Calculated properties

TiNbMoGe (P4mm) by DFT-PBEsol (remark: without LO-TO splitting) => ω_max(Γ) 272 cm-1
Zr3Sc3Ru2Pd4 (I4/mmm, no. 139) by MACE-MPA-0 (machine-learned potential) => elastic constant C44 44.47 GPa, Hill-averaged Poisson ratio 0.358, polycrystalline longitudinal elastic wave velocity vl 4.820 km s⁻¹, isotropic aggregate VS 2.264 km s⁻¹, Debye temperature from elastic constants 288.8 K
GeMoTe3 (R-3, no. 148) by optB88-vdW => net magnetic moment μ 0.50 μB per atom
In4SiGeS2Te4 (Amm2, no. 38) by PET-MAD-S 1.6 (machine-learned potential) => volume per atom 26.8 Å3/atom
ZrNbRuC (P63mc) by DFT-PBEsol => heat of formation -0.44 eV/atom
Mo3Co3Al2 (R32, no. 155) by DFT-PBEsol => elastic constant C33 336.6 GPa, elastic constant C44 68.64 GPa, Hill-averaged Poisson ratio 0.372, polycrystalline longitudinal elastic wave velocity vl 6.025 km s⁻¹, isotropic aggregate VS 2.720 km s⁻¹, Debye temperature from elastic constants 387.5 K
C15 HfNi2 (Fd-3m, no. 227) by DFT-HSE06 => calculated E_gap 0.00 eV
HfRuSn (F-43m, no. 216) by DFT (LDA) => heat of formation -0.31 eV/atom
strontium scandate (SrSc2O4) (Ama2, no. 40), biaxial ε∥ = +1%, (010) plane by DFT-r2SCAN => cell length a 8.839 Å, unit cell dimension b 9.383 Å, c-axis length 5.797 Å, D_calc 3.337 g/cc, average nearest-neighbor distance ⟨dNN⟩ 2.038 Å, shortest Sr nearest-neighbour distance 2.442 Å; vs measured: unstrained SrSc2O4 (Pnma): density = 4.59 g/cm³
cesium lead bromide (CsPbBr3) (Cmcm, no. 63), biaxial ε∥ = +1.2%, (010) plane by DFT-PBEsol (remark: without LO-TO splitting) => ω_max(Γ) 141 cm-1
RbRhO2 (R-3m) by DFT-PBEsol (remark: without LO-TO splitting) => ω_max(Γ) 498 cm-1
Sc3Se2SF3 (R32, no. 155) by DFT-PBEsol (remark: doubtful) => static k value 31.2
AgZn3InS5 (P1, no. 1), at 2 GPa by DFT-r2SCAN => first-shell In bond distance (max.) 2.492 Å, volumetric strain -2.644 %
CdHgZn2S4 (Amm2, no. 38) by DFT-HSE06 => calculated E_gap 1.97 eV
CaF2-type cobalt disilicide, applied [110]–[001] shear of +6.75% by HLE17 => density of states N(E) averaged over approximately EF ± 0.2 eV 0.344 states/eV per atom, average Fermi velocity 7.437 10⁵ m/s
Cs2ZnCl2Br2 (I4/mmm, no. 139) by DFT-HSE06 => volume per atom 34.1 Å3/atom